A (10$\bar{1}$1)-oriented surface of RhBO$_3$ (space group R$\bar{3}$c) (terminated by half a plane of BO over O, from the bulk band edges) was studied in r2SCAN meta-GGA, where its electron affinity (EA) equals 4.7 eV.

A (0 0 1)-oriented surface of HgCuAgGeS$_4$ (space group I$\bar{4}$) (terminated by half a plane of AgCu over 2 S, from the bulk band edges) was studied in r2SCAN meta-GGA, where its electron affinity (EA) equals 4.7 eV.